DFT results

compound & case & theory & remark & result \\
\hline
titanium-doped ZrO2 in the polar Pca2_1 phase, Ti on 6.25% of cation sites & (111) film, equibiaxial strain -1%, one SQS realization, cell contents Zr30Ti2O64 & DFT (PBEsol) & not checked against measurements & ⟨ε^S⟩, static relative permittivity 27.4; out-of-plane static dielectric constant at fixed strain 28.2; mean high-frequency relative permittivity 5.66; static dielectric constant along the long a axis at fixed strain 23.6; constant-strain static dielectric constant, b-axis component 30.1; static dielectric constant parallel to the polarization axis c at constant strain 28.6 \\
calcium-doped HfO2, monoclinic P21/c polymorph, 3.12% cation-site substitution, 1.56% of O sites vacant as compensation & epitaxially strained to the (111) plane of the polar phase at -1% biaxial strain, in its own lowest-energy orientation, single Hf31CaO63 SQS & DFT (LDA) & not checked against measurements; the monoclinic phase is strongly distorted & ⟨ε^S⟩, static relative permittivity 21.1; clamped out-of-plane static permittivity, long axis ≈55° and twofold axis ≈55° from the film normal, normal within its acute angle 19.7; mean high-frequency relative permittivity 4.91; lowest eigenvalue of the clamped static dielectric tensor 15.3; ε_2^S (static, ε_1^S ≤ ε_2^S ≤ ε_3^S, principal values) 20.4; maximum principal value of the clamped static dielectric tensor (constant strain) 27.6 \\
anatase TiO2 with 1 P for Ti and 1 N for O in 8 formula units & lowest arrangement found, stress-free, space group P1, the ideal anatase cell's axes a ≤ b, single domain at 0 K and fixed strain & DFT (LDA) & the same calculation in r2SCAN+rVV10 missed its lab check; the cell is polar, so this may be a frozen ferroelectric's response & mean static relative permittivity 37.5; ε_s along a 41.0; b-axis static dielectric constant 50.6; static relative permittivity along the c axis 20.9 \\
strontium-doped Hf0.75Zr0.25O2, monoclinic P21/c polymorph, 3.12% cation-site substitution, 1.56% of O sites vacant as compensation & no applied stress, one SQS realization with cell contents Hf23Zr8SrO63 & DFT (LDA) & - & ⟨ε^S⟩, static relative permittivity 18.0; lowest eigenvalue of the clamped static dielectric tensor 14.9; ε_2^S (static, ε_1^S ≤ ε_2^S ≤ ε_3^S, principal values) 18.8; maximum principal value of the clamped static dielectric tensor (constant strain) 20.3 \\
Ca-doped tetragonal (P42/nmc) Hf0.5Zr0.5O2 with Ca on 3.12% of cation sites and compensating vacancies on 1.56% of O sites & epitaxially strained to the (111) plane of the polar phase at +1% biaxial strain, in its own lowest-energy orientation, single Zr16Hf15CaO63 SQS & DFT (PBEsol) & the same calculation in r2SCAN+rVV10 missed its lab check; the tetragonal cell is distorted, and is tetragonal only on average & ⟨ε^S⟩, static relative permittivity 53.2; static ε_zz at fixed strain, z along the film normal and the fourfold axis at about 55° to z 38.4; lowest eigenvalue of the clamped static dielectric tensor 21.5; ε_2^S (static, ε_1^S ≤ ε_2^S ≤ ε_3^S, principal values) 48.6; maximum principal value of the clamped static dielectric tensor (constant strain) 89.6 \\
Pca2₁ HfO2 with 12.5% Tb on cation sites, compensated by vacancies on 3.12% of O sites & no applied stress, one SQS realization with cell contents Hf28Tb4O62 & r2SCAN+rVV10 & - & ⟨ε^S⟩, static relative permittivity 22.1; static dielectric constant along the long a axis at fixed strain 19.3; constant-strain static dielectric constant, b-axis component 22.2; static dielectric constant parallel to the polarization axis c at constant strain 24.7 \\
polar orthorhombic ZrO2 (space group Pca2_1) with 12.5% of the cations replaced by Lu and 12.5% by Ta & no applied stress, one SQS realization with cell contents Zr24Lu4Ta4O64 & r2SCAN+rVV10 & - & ⟨ε^S⟩, static relative permittivity 25.1; static dielectric constant along the long a axis at fixed strain 21.7; constant-strain static dielectric constant, b-axis component 27.4; static dielectric constant parallel to the polarization axis c at constant strain 26.3 \\
anatase TiO2:Ta,N (1 Ta replacing Ti, 1 N replacing O, 8-formula-unit cell) & energetically preferred among the configurations studied, no residual stress, space group No. 8 (Cm), a ≤ b (ideal anatase host axes), monodomain at 0 K with strain held fixed & DFT (PBEsol) & the same calculation in r2SCAN+rVV10 missed its lab check & mean static relative permittivity 55.2; ε_s along a 62.1; b-axis static dielectric constant 75.2; static relative permittivity along the c axis 28.1 \\
Sc-doped tetragonal (P42/nmc) HfO2 with Sc on 6.25% of cation sites and compensating vacancies on 1.56% of O sites & epitaxially strained to the (111) plane of the polar phase at -1% biaxial strain, in its own lowest-energy orientation, single Hf30Sc2O63 SQS & r2SCAN+rVV10 & this method missed its lab check; the tetragonal cell is distorted, and is tetragonal only on average & ⟨ε^S⟩, static relative permittivity 31.7; static ε_zz at fixed strain, z along the film normal and the fourfold axis at about 55° to z 31.9; lowest eigenvalue of the clamped static dielectric tensor 19.3; ε_2^S (static, ε_1^S ≤ ε_2^S ≤ ε_3^S, principal values) 36.2; maximum principal value of the clamped static dielectric tensor (constant strain) 39.7 \\
SrTiO3 (perovskite, 8 f.u. cell, 1 Hf in place of Ti) & stress-free, space group R3, pseudocubic axes a ≤ b ≤ c, single domain at 0 K and fixed strain & DFT (LDA) & the same calculation in r2SCAN+rVV10 missed its lab check; the cell is polar, so this may be a frozen ferroelectric's response; omits the quantum motion that keeps real SrTiO3 non-polar & mean static relative permittivity 128; ε_s along a 128; b-axis static dielectric constant 128; static relative permittivity along the c axis 128 \\
rutile TiO2 with 2 Ga for Ti and 2 Sb for Ti in 8 formula units & lowest arrangement found, stress-free, space group Cmmm, the ideal rutile cell's axes a ≤ b, single domain at 0 K and fixed strain & r2SCAN+rVV10 with PBEsol's Born charges and ε∞ & this method missed its lab check; undoped rutile TiO2 comes out much too soft & mean static relative permittivity 44.3; ε_s along a 25.1; b-axis static dielectric constant 25.1; static relative permittivity along the c axis 82.8 \\
zirconium-doped HfO2 in the polar Pca2_1 phase, Zr on 25% of cation sites & no applied stress, one SQS realization with cell contents Hf24Zr8O64 & r2SCAN+rVV10 & - & ⟨ε^S⟩, static relative permittivity 21.9; static dielectric constant along the long a axis at fixed strain 19.4; constant-strain static dielectric constant, b-axis component 23.8; static dielectric constant parallel to the polarization axis c at constant strain 22.5 \\
Pca2₁ Hf0.5Zr0.5O2 with 6.25% Mg on cation sites, compensated by vacancies on 3.12% of O sites & (111) film, equibiaxial strain 0%, one SQS realization, cell contents Hf15Zr15Mg2O62 & DFT (PBEsol) & not checked against measurements & ⟨ε^S⟩, static relative permittivity 24.3; out-of-plane static dielectric constant at fixed strain 24.8; mean high-frequency relative permittivity 5.16; static dielectric constant along the long a axis at fixed strain 20.8; constant-strain static dielectric constant, b-axis component 25.5; static dielectric constant parallel to the polarization axis c at constant strain 26.6 \\
Pca2₁ HfO2 with 9.38% Sr on cation sites, compensated by vacancies on 4.69% of O sites & no applied stress, one SQS realization with cell contents Hf29Sr3O61 & DFT (r2SCAN) & the polar phase is strongly distorted & ⟨ε^S⟩, static relative permittivity 26.6; static dielectric constant along the long a axis at fixed strain 21.4; constant-strain static dielectric constant, b-axis component 26.4; static dielectric constant parallel to the polarization axis c at constant strain 31.9 \\
anatase TiO2:Ga,Cl (1 Ga replacing Ti, 1 Cl replacing O, 16-formula-unit cell) & stress-free P1 cell, most stable atomic arrangement found, axes from the ideal anatase lattice (a ≤ b), evaluated for a single domain at 0 K with strain clamped & DFT (PBEsol) & the same calculation in r2SCAN+rVV10 missed its lab check; the cell is polar, so this may be a frozen ferroelectric's response & mean static relative permittivity 47.7; ε_s along a 52.4; b-axis static dielectric constant 62.5; static relative permittivity along the c axis 28.3 \\
Pca2₁ Hf0.5Zr0.5O2 with 6.25% Ca on cation sites, compensated by vacancies on 3.12% of O sites & (111) film, equibiaxial strain 0%, one SQS realization, cell contents Hf15Zr15Ca2O62 & r2SCAN+rVV10 & not checked against measurements & ⟨ε^S⟩, static relative permittivity 22.8; out-of-plane static dielectric constant at fixed strain 23.3; mean high-frequency relative permittivity 4.76; static dielectric constant along the long a axis at fixed strain 19.9; constant-strain static dielectric constant, b-axis component 23.3; static dielectric constant parallel to the polarization axis c at constant strain 25.3 \\
perovskite SrTiO3 with 1 Ce for Ti in 8 formula units & stress-free, space group R3, pseudocubic axes a ≤ b ≤ c, single domain at 0 K and fixed strain & DFT (PBEsol) & the same calculation in r2SCAN+rVV10 missed its lab check; the cell is polar, so this may be a frozen ferroelectric's response; omits the quantum motion that keeps real SrTiO3 non-polar & mean static relative permittivity 49.0; ε_s along a 49.0; b-axis static dielectric constant 49.0; static relative permittivity along the c axis 49.0 \\
tetragonal P42/nmc HfO2 with Ti substituting 6.25% of the cations & epitaxially strained to the (111) plane of the polar phase at -1% biaxial strain, in its own lowest-energy orientation, single Hf30Ti2O64 SQS & r2SCAN+rVV10 & this method missed its lab check; the tetragonal cell is distorted, and is tetragonal only on average; linear only in small fields & ⟨ε^S⟩, static relative permittivity 35.2; static ε_zz at fixed strain, z along the film normal and the fourfold axis at about 55° to z 31.0; lowest eigenvalue of the clamped static dielectric tensor 18.2; ε_2^S (static, ε_1^S ≤ ε_2^S ≤ ε_3^S, principal values) 36.4; maximum principal value of the clamped static dielectric tensor (constant strain) 51.1 \\
yttrium-doped ZrO2, monoclinic P21/c polymorph, 6.25% cation-site substitution, 1.56% of O sites vacant as compensation & epitaxially strained to the (001) plane of the polar phase at -3% biaxial strain, in its own lowest-energy orientation, single Zr30Y2O63 SQS & DFT (PBEsol) & not checked against measurements & ⟨ε^S⟩, static relative permittivity 19.0; static ε^S_33 in the film frame, long axis along the normal and twofold axis in the plane 16.5; mean high-frequency relative permittivity 5.24; lowest eigenvalue of the clamped static dielectric tensor 16.3; ε_2^S (static, ε_1^S ≤ ε_2^S ≤ ε_3^S, principal values) 19.6; maximum principal value of the clamped static dielectric tensor (constant strain) 21.0 \\
m-Hf0.5Zr0.5O2 (P21/c) & epitaxially strained to the (101) plane of the polar phase at -2% biaxial strain, in its own lowest-energy orientation, single Hf16Zr16O64 SQS & DFT (r2SCAN) & not checked against measurements; the monoclinic phase is strongly distorted & ⟨ε^S⟩, static relative permittivity 31.3; static permittivity normal to the film (at fixed strain, with its long axis at about 45° to the film's normal, its twofold axis in the film's plane and the normal within its acute angle) 23.6; mean high-frequency relative permittivity 4.69; lowest eigenvalue of the clamped static dielectric tensor 16.8; ε_2^S (static, ε_1^S ≤ ε_2^S ≤ ε_3^S, principal values) 25.0; maximum principal value of the clamped static dielectric tensor (constant strain) 52.2 \\
In-doped tetragonal (P42/nmc) Hf0.5Zr0.5O2 with In on 12.5% of cation sites and compensating vacancies on 3.12% of O sites & no applied stress, one SQS realization with cell contents Hf14Zr14In4O62 & DFT (PBEsol) & the same calculation in r2SCAN+rVV10 missed its lab check; the cell is held, and may deform if free; linear only in small fields; functionals disagree widely & ⟨ε^S⟩, static relative permittivity 60.2; lowest eigenvalue of the clamped static dielectric tensor 21.6; ε_2^S (static, ε_1^S ≤ ε_2^S ≤ ε_3^S, principal values) 70.8; maximum principal value of the clamped static dielectric tensor (constant strain) 88.4 \\
Pca2₁ HfO2 with 18.8% Sc on cation sites, compensated by vacancies on 4.69% of O sites & no applied stress, one SQS realization with cell contents Hf26Sc6O61 & r2SCAN+rVV10 & the polar phase is strongly distorted; a more distorted form of the stress-free polar phase is lower & ⟨ε^S⟩, static relative permittivity 26.0; static dielectric constant along the long a axis at fixed strain 20.0; constant-strain static dielectric constant, b-axis component 23.4; static dielectric constant parallel to the polarization axis c at constant strain 34.5 \\
germanium-doped Hf0.5Zr0.5O2 in the polar Pca2_1 phase, Ge on 6.25% of cation sites & (001) film, equibiaxial strain -2%, one SQS realization, cell contents Hf15Zr15Ge2O64 & DFT (PBEsol) & not checked against measurements & ⟨ε^S⟩, static relative permittivity 23.2; out-of-plane static dielectric constant at fixed strain 25.8; mean high-frequency relative permittivity 5.31; static dielectric constant along the long a axis at fixed strain 19.4; constant-strain static dielectric constant, b-axis component 24.3; static dielectric constant parallel to the polarization axis c at constant strain 25.8 \\
P42/nmc-phase ZrO2 with 6.25% La and 6.25% Gd cation substitution, compensated by vacancies on 3.12% of the O sites & no applied stress, one SQS realization with cell contents Zr28La2Gd2O62 & hybrid DFT (HSE06) & the same calculation in r2SCAN+rVV10 missed its lab check & ⟨ε^S⟩, static relative permittivity 41.4; lowest eigenvalue of the clamped static dielectric tensor 24.5; ε_2^S (static, ε_1^S ≤ ε_2^S ≤ ε_3^S, principal values) 39.0; maximum principal value of the clamped static dielectric tensor (constant strain) 60.7 \\